Computed values

Compound, Case, Method, Remark, Quadrupole coupling C_Q of ⁶⁷Zn [MHz]
"a-InGaZnO₄ (low density, 5.24 g/cc)", "Zn atom (bonded to 4 O; 3.91 Å from the defect) at an O vacancy (charge 0; the missing O was bonded to 2 In and 1 Ga; nearest metals In at 1.7 Å, In at 1.8 Å, Ga at 2.2 Å, Ga at 2.9 Å and In at 3.4 Å)", HSE06 on r2SCAN geometries, such values missed their lab check; a learned potential made the glass, 28.9